Computed values

compound  symmetry  case  functional  remark  electron effective mass m* [m₀]
SnSSe  C2/m  +1% uniaxial strain along [010]  GGA-PBE  -  0.34
YTaO4  P21  +2.4% biaxial strain in the (001) plane  GGA-PBEsol  -  1.30
HfO2 (hafnium oxide)  P3_121  +3% shear strain between [11-20] and [1-100]  GGA-PBEsol  -  0.62
AgCdVO4  Pnma  -2.4% uniaxial strain along [001]  LAK  -  0.96
GeC5  P3m1  +2.4% biaxial strain in the (0001) plane  r²SCAN  -  0.42
Cd4GeSiO8  I-4  -  GGA-PBEsol  -  0.26
MgZnO2  Pm  -0.75% biaxial strain in the (001) plane  LDA  -  0.26
Sn2Pt2S7Se  Cm  +1.5% uniaxial strain along [100]  PBE+D3(BJ)  -  0.48
Zr2TiSiO8  Cmm2  -  GGA-PBEsol  doubtful  1.59
AlB3As4  Imm2  -  r²SCAN+D3(BJ)  -  0.21
Bi4PO4I  C2/m  +1.5% biaxial strain in the (001) plane  GGA-PBEsol  doubtful: the gap is so narrow that the bands may be inverted  0.13
ZrTiO4 (zirconium titanate)  Pmn2_1  +1% biaxial strain in the (001) plane  GGA-PBE  -  0.96
Al6PAs5  Pm  -1.5% biaxial strain in the (001) plane  GGA-PBE  -  0.31
Ge3Si3N8  C2  +4.5% biaxial strain in the (100) plane  GGA-PBEsol  -  0.31
Ba2ScNbO6  P4/mmm  +3% uniaxial strain along [110]  rev-vdW-DF2  doubtful  0.44
Ag2PdBr4  P4/mmm  -  AM05  doubtful: the gap is so narrow that the bands may be inverted  0.57
SnGeO4  P2_1/c  +3% biaxial strain in the (001) plane, other dimensions held  GGA-PBE  doubtful: the gap is so narrow that the bands may be inverted  0.15
Mg5ZnTe6  P31m  -  r²SCAN  -  0.20
TiSi2C3  P3m1  -2.25% biaxial strain in the (0001) plane  GGA-PBEsol  -  0.64
W3MoS7Te  -  two-dimensional crystal, +1.2% biaxial strain in its plane  revTPSS  -  0.34
rock-salt cesium fluoride  Fm-3m  -  r²SCAN  -  0.58
Ca2AlTaO6  P4/mmm  -  GGA-PBE  doubtful  0.41
Mg2PI  R3m  -  vdW-DF-cx  -  0.19
WMoS2Se2  P3m1  -  GFN1-xTB (tight binding)  -  0.95
Hf2ZrGeO8  P2  -  GGA-PBEsol  -  1.05
Mg3Zn2Se5  I4/mmm  at 20 GPa  vdW-DF-cx  -  0.29
rock-salt magnesium selenide  -  -  GLLB-SC  -  0.33
B4 magnesium oxide  -  at 4.5 GPa  PBEsol+D3  -  0.35
CaPbHf2O6  Pmm2  -  GGA-PBE  doubtful  0.89
CaCl2 (calcium chloride)  R-3m  on the lattice of CdCl2  PBE+D3(BJ)  -  0.80
K6Si2O7  P2_1/c  +0.8% uniaxial strain along [010]  GGA-PBEsol  -  0.47
GaAl2N3  P3m1  +2% uniaxial strain along [0001]  PBE+D3  -  0.24